DFT results

1. Ga3AlIn2N6 in P31m, +1.5% uniaxial strain along [1-100]: PW91 average electron effective mass 0.14 m_e